First-principles data

Compound	System	Method	Remark	Result
rock-salt MgO	Hg_Mg center, charge -1, spin 1/2, about Oh symmetry, nucleus: Mg with 6 O at 2.10 to 2.13 Å, 2.97 Å from the atom with the most spin, mean of 12 alike	hybrid DFT (HSE06)	the isotropic part lacks core polarization	A_iso(²⁵Mg) -1.33 MHz; ²⁵Mg axial hyperfine parameter b (A∥ = a + 2b) -0.11 MHz
amorphous InGaO_x (In/Ga = 2/1)	In atom (neighbours O at 2.11, 2.12, 2.14 and 2.36 Å; H at 1.78 Å; nearest metal Ga at 3.04 Å; 1.78 Å from the defect) at interstitial H (charge -1; as H on metal; nearest metals In at 1.8 Å, In at 2.0 Å, Ga at 2.4 Å, Ga at 3.3 Å and Ga at 3.6 Å)	LAK ΔSCF on r2SCAN geometries	not checked against measurements; a learned potential made the glass; usually not the lowest form at this charge; without the cell's charged background, about 0.2 eV higher per unit of positive charge	core-electron binding energy shift ΔCEBE of In 3d from the In mean in the defect-free film -0.02 eV
overall reaction RhCl(CO)2 (g) + 2Al(CH3)3 (g) → RhAl (s) + Al(CH3)2Cl (g) + 2CO (g) + 4CH3 (g)	-	r2SCAN+rVV10//rev-vdW-DF2	this method missed its lab check, putting depositions too far uphill	reaction energy from total electronic energies 3.44 eV; ΔG_rxn (200 °C, each gas at 1 bar) 0.60 eV; ΔG_rxn (300 °C, each gas at 1 bar) 0.10 eV; ΔG_rxn (400 °C, each gas at 1 bar) -0.40 eV
Mg replacing Al at the Σ11(113)[1-10] symmetric tilt GB of L1_2-Al3Sc	1 solute atom per 1.11 nm²	DFT (PBEsol)	not checked against measurements	Rice-Wang embrittlement energy per solute atom, signed negative for embrittlers and positive for cohesion enhancers, solute not redistributed after cleavage 0.25 eV
the reaction AlH3(N(CH3)3)* → AlH3* + N(CH3)3* on Al-terminated θ-CuAl2(001) precovered with 1.1 hfac per nm²	1.83 nm² cell, hfac: hexafluoroacetylacetonate	rev-vdW-DF2	this method missed its lab check on clean surfaces' barriers; the saddle has no imaginary mode on a rigid slab; the clean surface's cell may differ in width	transition-state destabilisation relative to the clean surface, both energies referenced to the gas (positive = less stable) 0.06 eV
hydroxylated monoclinic ZrO2(-111) surface (4.5 bridging OH/nm²)	O atom (bonded to C and Si; one of 3 alike) of intact adsorbed (3-aminopropyl)triethoxysilane, coverage = 0.75/nm2	PBEsol ΔSCF on r2SCAN+rVV10 geometries	its lab check passed, but had no case like this; a bond of the surface opens	O 1s binding energy (referenced to the vacuum level of the adsorbate-free surface, calibrated to one measured line) 537.66 eV; binding energy offset of the oxygen 1s photoemission peak from the substrate's own peak 2.84 eV
p(2×2) buckled-dimer model of the bare Si0.5Ge0.5(100) surface	one impact of a neutral 25 eV Ar atom, perpendicular impact, aimed 0.80 Å laterally from a surface Ge atom at the very top and 1.81 Å from a deeper Ge atom 1.5 Å beneath the top, 0 K slab	r2SCAN molecular dynamics	one trajectory, not a mean	end-of-run kinetic energy of the non-escaping atoms at t = 538 fs 4.85 eV; final potential energy gain after 538 fs 8.95 eV; energy transferred to the surrounding solid, modelled by damping, over the full 538 fs trajectory 6.58 eV
the gas-phase protolysis MnCp2 + CH3CH2OH → Mn(CH3CH2O)Cp + CpH	-	r2SCAN-D4//ωB97X-D3(BJ)	the same calculation in ωB97M-V missed its lab check on transition metals' reaction enthalpies; a ground state's spin is unsure	enthalpy change from reactants to products at 298 K 31.5 kJ mol⁻¹